With r2SCAN, we obtain for Ta5Ru6Al (#71) an absorption cross section per unit volume of a small sphere in water from 400 to 700 nm of 8.1 μm²/μm³ and an absorption cross section per unit volume of a small sphere in water from 700 to 1350 nm of 4.0 μm²/μm³. With r2SCAN, we obtain for Rb3TcN3 (#14) a hole effective mass at 13 degrees from the crystallographic a direction of 3.5 m_e, a hole effective mass at 13 degrees from the direction perpendicular to the ab plane of 7.7 m_e and an effective mass of holes in the b direction of 14 m_e. Calculations on SrSb2B4O12 (#15) with r2SCAN yield a cell volume per atom of 12 Å^3/atom. With r2SCAN, we obtain for MnFe2 (#12) an elastic stiffness C44 of 86.7 GPa, an elastic stiffness C55 of 59.0 GPa, an elastic stiffness C66 of 88.6 GPa, an elastic stiffness C15 of -22.2 GPa, an elastic stiffness C25 of 3.8 GPa and an elastic stiffness C35 of 25.7 GPa. With r2SCAN, we obtain for Y2MnScS6 (#14) an Y 4d orbital occupancy per atom of 1.7, a Mn 3d orbital occupancy per atom of 5.3, an occupied Mn 3d band center relative to the valence band maximum of -3.17 eV, a Sc 3d orbital occupancy per atom of 1.6, a S 3p orbital occupancy per atom of 4.8 and an occupied S 3p band center relative to the valence band maximum of -2.52 eV. With r2SCAN+rVV10, we obtain for CdSnBi2 (#225) a 450 nm reflectance of 82 %, a 550 nm reflectance of 76 %, a 633 nm reflectance of 70 % and a 650 nm reflectance of 67 %. Calculations on Ru-99 Mossbauer data on L21 Ru2CrSn with r2SCAN yield an isomer shift at Ru nuclei with respect to a metallic Ru absorber of -0.50 mm/s, an electric quadrupole interaction parameter eQV_zz for ruthenium of -0.03 mm/s, a V_zz(Ru) of -0.35 ×10²¹ V/m² and an EFG asymmetry parameter η at the Ru site of 0.49. Calculations on RbLa2CuSe4 (Cmcm) with r2SCAN+rVV10 yield an electron effective mass of 0.74 m_e. With r2SCAN, we obtain for Zr2AlSi2 (#15) a resistivity–mean free path product along the worst axis of 18.6 ×10⁻¹⁶ Ω m². With HSE06, we obtain for Mg2MnTaO6 (#1) a calculated smallest valence-to-conduction band separation at the same k-point of 2.74 eV and a calculated E_g^SOC of 2.56 eV. Calculations on Sc3CoGe3 (C2/m) with r2SCAN yield a Sc 3d partial density of states at the Fermi level per eV per Sc atom of 0.56, a Co 3d partial density of states at the Fermi level per eV per Co atom of 0.65, a Ge 4s partial density of states at the Fermi level per eV per Ge atom of 0.010 and a Ge 4p partial density of states at the Fermi level per eV per Ge atom of 0.18. Calculations on RaDyAgTe3 (#63) with r2SCAN+rVV10 yield a minimum Ag–Te interatomic distance of 2.79 Å, a minimum Dy–Te interatomic distance of 3.08 Å and a minimum Ra–Te interatomic distance of 3.54 Å. Calculations on RbCH4 (#62) with r2SCAN+rVV10 yield a CIE L* of 84, a CIELAB red-green coordinate a* of 0.00, a b* value of 57 and a CIE 1976 a,b chroma of 57. With r2SCAN, we obtain for Ti2FeNiRh2Al2 (P-4m2) (remark: metallic, and in good metals electrons carry most of the heat) a Pugh's ratio B/G of 3.03, a speed of longitudinal sound waves of 6.01 km/s, a shear wave velocity of 2.88 km/s, a mean sound speed of 3.24 km/s, a Debye temperature of 407 K and a κ_min of 1.2 W m-1 K-1. With r2SCAN, we obtain for Y2Ti2Ge2C (I4/mmm) an absorptive part ε_2 of the interband dielectric function averaged from 800 to 2500 nm of 21. With r2SCAN+rVV10, we obtain for K3Sr2PaTe6 (#12) an average net Bader charge per K atom of 0.80 e, an average net Bader charge per Sr atom of 1.47 e, an average net Bader charge per Pa atom of 1.98 e and an average net Bader charge per Te atom of -1.22 e.